Simulation summary

TaNbN2 in P-6m2 was studied in PBE, where its second-order elastic constant C33 equals 787.0 GPa, its second-order elastic constant C44 equals 224.8 GPa, its isotropic Poisson ratio (VRH) equals 0.216, its longitudinal sound speed in the polycrystalline material equals 7.430 km/s, its speed of sound (shear waves, polycrystal) equals 4.473 km/s and its Debye temperature (elastic) equals 663.4 K.
Within PBEsol, Al1 Ga1 In2 O6 in R3 is found to have a second-order elastic constant C33 of 276.0 GPa, a second-order elastic constant C44 of 75.35 GPa, an isotropic Poisson ratio (VRH) of 0.314, a longitudinal sound speed in the polycrystalline material of 6.885 km/s, a speed of sound (shear waves, polycrystal) of 3.583 km/s and a Debye temperature (elastic) of 538.6 K.
Hf1 N2 W1 in P-6m2 was studied in r2SCAN, where its second-order elastic constant C33 equals 634.7 GPa, its second-order elastic constant C44 equals 194.5 GPa, its isotropic Poisson ratio (VRH) equals 0.228, its longitudinal sound speed in the polycrystalline material equals 6.333 km/s, its speed of sound (shear waves, polycrystal) equals 3.758 km/s and its Debye temperature (elastic) equals 557.9 K.
Within PBE, wurtzite AlP in P63mc is found to have a second-order elastic constant C33 of 169.0 GPa, a second-order elastic constant C44 of 37.64 GPa, an isotropic Poisson ratio (VRH) of 0.267, an empirically predicted hardness HV of 6.894 GPa, a longitudinal sound speed in the polycrystalline material of 7.891 km/s and a speed of sound (shear waves, polycrystal) of 4.449 km/s. Experimentally, AlP (F-43m) has a microindentation hardness of 5.5 GPa.
SiSn in P3m1 was studied in PBEsol, where its second-order elastic constant C33 equals 125.6 GPa, its second-order elastic constant C44 equals 33.53 GPa, its isotropic Poisson ratio (VRH) equals 0.243, its empirically predicted hardness HV equals 5.758 GPa, its longitudinal sound speed in the polycrystalline material equals 4.980 km/s and its speed of sound (shear waves, polycrystal) equals 2.901 km/s.
wurtzite AlAs in P63mc was studied in PBE+D3, where its second-order elastic constant C33 equals 151.1 GPa, its second-order elastic constant C44 equals 31.38 GPa, its isotropic Poisson ratio (VRH) equals 0.269, its empirically predicted hardness HV equals 5.856 GPa, its longitudinal sound speed in the polycrystalline material equals 5.794 km/s and its speed of sound (shear waves, polycrystal) equals 3.259 km/s. Experiment gives AlAs (F-43m) a Poisson's ratio of 0.27 and a longitudinal speed of sound of 5.7 km/s (approximate, derived from GaAs/AlAs superlattice line frequencies with elastic model, along growth axis, Raman folded acoustic phonons). Experiment gives AlAs (zincblende, F-43m) a Vickers hardness of 5 GPa.
Ga1 N1 in P-6m2 was studied in rev-vdW-DF2, where its second-order elastic constant C33 equals 29.31 GPa and its second-order elastic constant C44 equals 14.88 GPa.
Ruddlesden-Popper Sr2TiO4 in I4/mmm was studied in PBEsol, where its second-order elastic constant C33 equals 250.2 GPa and its second-order elastic constant C44 equals 69.67 GPa.
Al1 N1 in P-6m2 was studied in rev-vdW-DF2, where its second-order elastic constant C33 equals 38.00 GPa and its second-order elastic constant C44 equals 34.66 GPa.
C4 Si3 Ta1 in P3m1 was studied in GFN1-xTB (tight binding), where its second-order elastic constant C33 equals 368.9 GPa, its second-order elastic constant C44 equals 50.48 GPa, its isotropic Poisson ratio (VRH) equals 0.311, its longitudinal sound speed in the polycrystalline material equals 7.190 km/s, its speed of sound (shear waves, polycrystal) equals 3.766 km/s and its Debye temperature (elastic) equals 548.9 K.
Within PBEsol, Si5 Sn1 in P3m1 (keeping the GeSi5 lattice) is found to have a second-order elastic constant C33 of 199.1 GPa and a second-order elastic constant C44 of 42.52 GPa.
Cl1 Cs2 F1 in R-3m was studied in PBEsol, where its second-order elastic constant C33 equals 29.07 GPa, its second-order elastic constant C44 equals 12.37 GPa, its isotropic Poisson ratio (VRH) equals 0.316, its longitudinal sound speed in the polycrystalline material equals 2.693 km/s, its speed of sound (shear waves, polycrystal) equals 1.397 km/s and its Debye temperature (elastic) equals 145.6 K.